Crystal  Case  Theory  Remark  Activation barrier relative to the adsorbed state [eV]  Relative energy of the transition state (zero = separated reactants) [eV]  Energy barrier of the reverse step [eV]  Overall reaction barrier, maximum energy rise from any state to a subsequent state [eV]
Si(110) surface with its remaining dangling bonds terminated by H  reaction SiH4(g) → SiH3* + H* (dissociative adsorption; SiH3 goes to the Ge atom and H to the Si atom) at two bonded surface atoms (bare Si and bare Ge), surface cell area 1.25 nm²  r²SCAN+rVV10  this method missed its lab check on barriers  0.41  0.05  2.11  0.41